Crystal & Space group & System & Method & Remark & Effective mass of electrons [m0] \\
\hline
GaAl2Se3 & C2/m & on the lattice of GaAl2Te3 & r2SCAN+D3(BJ) & - & 0.34 \\
defect chalcopyrite HgIn$_{2}$Te$_{4}$ & - & - & r2SCAN & - & 0.10 \\
orthorhombic cyanogen & Pbca, #61 & - & HSE06+D3 & doubtful: the cell may not be fully relaxed & 2.16 \\
YLuAl2O6 & P-3m1 & under uniaxial strain of +2% in the [1-100] direction, other dimensions fixed & TASK & - & 0.43 \\
monoclinic AgNCO & P2$_{1}$/m, #11 & at 1.5 GPa & PBEsol+D3(BJ) & - & 1.67 \\
tetragonal ZnGaAlS$_{4}$ & I-4, #82 & -2.4% biaxial strain in the (001) plane & r2SCAN+rVV10 & doubtful & 0.30 \\
trigonal Rb$_{3}$BiAs$_{6}$Se$_{12}$ & P-3, #147 & - & r2SCAN+rVV10 & - & 0.37 \\
Sr2Zr3O8 & C2/m & at 12 GPa & LDA & - & 1.17 \\
YInF6 & R-3 & - & LDA & doubtful: it relaxed to a cell whose proportions differ from the given one's by over 8% & 0.61 \\
orthorhombic C$_{2}$N$_{2}$O & Cmce, #64 & - & r2SCAN+D4 & - & 0.98 \\
triclinic C$_{16}$H$_{11}$ClO & P1, #1 & +2.25% uniaxial strain along [010], other dimensions held & rVV10 & doubtful & 6.87 \\
triclinic SrCaPb$_{4}$O$_{10}$ & P1, #1 & - & r2SCAN & - & 0.33 \\
triclinic C$_{20}$F$_{18}$N$_{4}$ & P-1, #2 & - & BEEF-vdW & doubtful & 6.66 \\
monoclinic LiP$_{3}$O$_{8}$ & C2/m, #12 & - & r2SCAN & doubtful & 0.77 \\
tetragonal Ca$_{3}$PClBr$_{2}$ & P4/mmm, #123 & on the lattice of Ca3AsClBr2 & SCAN & - & 0.44 \\
monoclinic CH$_{7}$N$_{7}$O$_{4}$ & Pc, #7 & at 4 GPa & rVV10 & - & 2.77 \\
monoclinic YLuSi$_{2}$O$_{7}$ & C2, #5 & on the lattice of YLuGe2O7 & LMBJ & - & 2.51 \\
triclinic Al$_{3}$AuO$_{6}$ & P-1, #2 & - & r2SCAN & - & 2.30 \\
monoclinic TlH$_{2}$N & P2$_{1}$/m, #11 & +1% biaxial strain in the (001) plane & r2SCAN-L & doubtful: a label or description may not fit the structure that was computed & 0.36 \\
monoclinic scandium dioxide & C2/m, #12 & - & HSE06 & doubtful: the k-points may have missed a band edge, or a crossing of bands & 1.52 \\
pyrochlore Lu$_{2}$Pt$_{2}$O$_{7}$ & - & -1.2% biaxial strain in the (111) plane & r2SCAN & - & 1.14 \\
RbMg4Sb3 & P4/mmm & +1% uniaxial strain along [001] & r2SCAN & - & 0.38 \\
orthorhombic GaBPAs & Pmm2, #25 & - & HLE16 & - & 0.30 \\
triclinic C$_{8}$H$_{7}$BrO$_{2}$ & P-1, #2 & +2% biaxial strain in the (001) plane, other dimensions held & rVV10 & - & 6.45 \\